Calculated properties

| compound | symmetry | system | method | remark | hole effective mass m$_{h}$* harmonically averaged over directions [m_0] |
|---|---|---|---|---|---|
| ordered Sr$_{0.25}$Ca$_{0.75}$GeO$_{3}$ | Pm | - | r2SCAN meta-GGA | - | 1.944 |
| In2SnS5 | P1 | - | TM | - | 0.917 |
| C$_{2}$H$_{3}$P | Cmc2$_{1}$ | lattice parameters set to C$_{2}$H$_{3}$As values | vdW-DF-cx | - | 2.349 |
| O3-type sodium cobalt oxide | - | uniaxially strained by +1% along [1$\bar{1}$00], zero transverse strain | DFT (PBEsol) | doubtful | 4.426 |